Computed values

r2SCAN+rVV10 predicts that Ag3TaTe4 (space group P-43m) has an elastic stiffness constant C11 of 42.4 GPa, an elastic stiffness constant C12 of 12.5 GPa and an elastic stiffness constant C44 of 8.3 GPa.
DFT-r2SCAN gives V7P4 (space group C2/m) an elastic stiffness constant C44 of 137 GPa, an elastic stiffness constant C55 of 129 GPa, an elastic stiffness constant C66 of 143 GPa, an elastic stiffness constant C15 of -0.5 GPa, an elastic stiffness constant C25 of 7.7 GPa and an elastic stiffness constant C35 of 8.7 GPa.
DFT-r2SCAN predicts that Mo2Co5Ir (space group Amm2) has an elastic stiffness constant C44 of 137 GPa, an elastic stiffness constant C55 of 110 GPa and an elastic stiffness constant C66 of 110 GPa.
r2SCAN+rVV10 gives Nb3SBr7 (space group P3m1) an elastic stiffness constant C11 of 107 GPa, an elastic stiffness constant C12 of 29.9 GPa, an elastic stiffness constant C13 of 9.9 GPa, an elastic stiffness constant C33 of 36.7 GPa, an elastic stiffness constant C44 of 9.1 GPa and an elastic stiffness constant C14 of 2.2 GPa.
DFT-r2SCAN predicts that V2Cu3Ga8 (space group I-43d) has an elastic stiffness constant C11 of 174 GPa, an elastic stiffness constant C12 of 78.7 GPa and an elastic stiffness constant C44 of 81.9 GPa.
DFT-r2SCAN predicts that Zr3CuC (space group Cmcm) has an elastic stiffness constant C11 of 268 GPa, an elastic stiffness constant C12 of 98.7 GPa, an elastic stiffness constant C13 of 81.7 GPa, an elastic stiffness constant C22 of 194 GPa, an elastic stiffness constant C23 of 81.9 GPa and an elastic stiffness constant C33 of 270 GPa.
r2SCAN+rVV10 predicts that Rb2AgIrCl6 (space group Fm-3m) has an elastic stiffness constant C11 of 70.2 GPa, an elastic stiffness constant C12 of 25.7 GPa and an elastic stiffness constant C44 of 12.9 GPa.
DFT-r2SCAN gives V2IrSi2 (space group P4/mbm) an elastic stiffness constant C11 of 403 GPa, an elastic stiffness constant C12 of 142 GPa, an elastic stiffness constant C13 of 84.0 GPa, an elastic stiffness constant C33 of 272 GPa, an elastic stiffness constant C44 of 118 GPa and an elastic stiffness constant C66 of 137 GPa.
DFT-r2SCAN predicts that Sr2Pd2Ag3 (space group C2/m) has an elastic stiffness constant C11 of 88.5 GPa, an elastic stiffness constant C12 of 47.9 GPa, an elastic stiffness constant C13 of 48.8 GPa, an elastic stiffness constant C22 of 80.8 GPa, an elastic stiffness constant C23 of 57.7 GPa and an elastic stiffness constant C33 of 84.1 GPa.
DFT-r2SCAN gives Y3Al3Si (space group Imm2) an elastic stiffness constant C11 of 155 GPa, an elastic stiffness constant C12 of 50.1 GPa, an elastic stiffness constant C13 of 35.3 GPa, an elastic stiffness constant C22 of 87.3 GPa, an elastic stiffness constant C23 of 46.7 GPa and an elastic stiffness constant C33 of 169 GPa.
DFT-r2SCAN gives V4GaPN2 (space group P-6m2) an elastic stiffness constant C11 of 319 GPa, an elastic stiffness constant C12 of 102 GPa, an elastic stiffness constant C13 of 134 GPa, an elastic stiffness constant C33 of 307 GPa and an elastic stiffness constant C44 of 141 GPa.
DFT-r2SCAN gives Mg2AgAu2 (space group P4/mbm) an elastic stiffness constant C11 of 115 GPa, an elastic stiffness constant C12 of 88.7 GPa, an elastic stiffness constant C13 of 71.6 GPa, an elastic stiffness constant C33 of 81.4 GPa, an elastic stiffness constant C44 of 38.8 GPa and an elastic stiffness constant C66 of 30.1 GPa.
r2SCAN+U gives Fe2Ti3W(PO4)6 (space group P1) an elastic stiffness constant C44 of 47.7 GPa, an elastic stiffness constant C55 of 54.3 GPa, an elastic stiffness constant C66 of 43.9 GPa, an elastic stiffness constant C14 of -1.1 GPa, an elastic stiffness constant C15 of -7.3 GPa and an elastic stiffness constant C16 of -2.1 GPa.
r2SCAN+rVV10 predicts that La2C (space group R-3m) has an elastic stiffness constant C11 of 90.0 GPa, an elastic stiffness constant C12 of 32.5 GPa, an elastic stiffness constant C13 of 12.9 GPa, an elastic stiffness constant C33 of 60.6 GPa, an elastic stiffness constant C44 of -0.1 GPa and an elastic stiffness constant C14 of -1.0 GPa.
DFT-r2SCAN predicts that FeNi4Zn3 (space group P4/mmm) has an elastic stiffness constant C11 of 224 GPa, an elastic stiffness constant C12 of 102 GPa, an elastic stiffness constant C13 of 161 GPa, an elastic stiffness constant C33 of 206 GPa, an elastic stiffness constant C44 of 119 GPa and an elastic stiffness constant C66 of 74.5 GPa.
DFT-r2SCAN gives Ca2CuGa2 (space group C2/m) an elastic stiffness constant C44 of 34.5 GPa, an elastic stiffness constant C55 of 24.2 GPa, an elastic stiffness constant C66 of 29.7 GPa, an elastic stiffness constant C15 of -3.1 GPa, an elastic stiffness constant C25 of 6.6 GPa and an elastic stiffness constant C35 of -2.8 GPa.